DFT results

## CuGe₂N₃ (space group Imm2, no. 44)
r2SCAN meta-GGA results
magnetic moment per atom: 0.00 μB per atom

## ordered Sr₀.₅Ca₀.₅MnO₃ (space group Pmn2₁, no. 31)
DFT (PBEsol) results
magnetic moment per atom: 0.00 μB per atom

## LiAgCu2O4 (space group C2/m)
r2SCAN+rVV10 results
magnetic moment per atom: 0.00 μB per atom

## AcAuZn (space group P6₃/mmc, no. 194)
DFT (PBE) results
magnetic moment per atom: 0.00 μB per atom

## Co₄Fe₁₃Ti₃ (space group I4/mcm, no. 140)
r2SCAN meta-GGA results
magnetic moment per atom: 2.02 μB per atom

## TmHf4Ni5 (space group Amm2)
r2SCAN meta-GGA results
remark: 4f moments left out
magnetic moment per atom: 0.00 μB per atom

## LuPS (space group P4/nmm, no. 129)
r2SCAN meta-GGA results
magnetic moment per atom: 0.00 μB per atom

## ε1-Cu3Ge (space group Pmmn)
r2SCAN meta-GGA results
magnetic moment per atom: 0.00 μB per atom

## Ba₂CuP₄Rh₃ (space group C222, no. 21)
r2SCAN meta-GGA results
magnetic moment per atom: 0.00 μB per atom

## CeCuRu (space group P4/nmm, no. 129)
r2SCAN meta-GGA results
magnetic moment per atom: 0.00 μB per atom

## As₄H₆N₂S₄ (space group P1, no. 1)
r2SCAN+D4 results
magnetic moment per atom: 0.00 μB per atom

## Cl₄CuRb₂ (space group I4/mmm, no. 139)
r2SCAN+rVV10 results
remark: the magnetic order is undecided
magnetic moment per atom: 0.00 μB per atom

## Hg₃Te₄Tl₂ (space group P4₂/nnm, no. 134)
r2SCAN+rVV10 results
magnetic moment per atom: 0.00 μB per atom

## FeMnRh₅Zr (space group P4/mmm, no. 123)
r2SCAN meta-GGA results
magnetic moment per atom: 0.00 μB per atom

## Bi₂Ge₇Te₁₀ (space group R3m, no. 160)
r2SCAN+rVV10 results
magnetic moment per atom: 0.00 μB per atom

## NiS₂Zr (space group C2/m, no. 12)
r2SCAN+rVV10 results
magnetic moment per atom: 0.00 μB per atom

## LaLuO₃ (space group C2/m, no. 12)
HSE06 hybrid DFT results
magnetic moment per atom: 0.00 μB per atom

## IrBe3 (space group I4/mmm)
DFT (PBEsol) results
magnetic moment per atom: 0.00 μB per atom

## ordered Rb₀.₅Na₁.₅O (space group P2₁/m, no. 11)
r2SCAN meta-GGA results
magnetic moment per atom: 0.00 μB per atom

## BaPtF4 (space group I4/mcm)
DFT (PBE) results
magnetic moment per atom: 0.00 μB per atom

## melilite-type Ba₂CuGe₂O₇
r2SCAN meta-GGA results
remark: the magnetic order is undecided
magnetic moment per atom: 0.00 μB per atom

## Ba₂ClP₇ (space group P2₁/m, no. 11)
DFT (PBE) results
magnetic moment per atom: 0.00 μB per atom

## ErPdSn (space group Pnma, no. 62)
DFT (PBE) results
remark: 4f moments left out
magnetic moment per atom: 0.00 μB per atom

## NbRhSb (space group P63mc)
DFT (PBE) results
magnetic moment per atom: 0.00 μB per atom